Simulation summary

At the r2SCAN+D4 level, SbF3 (P213) shows a magnetic moment of 0.00 μB/atom.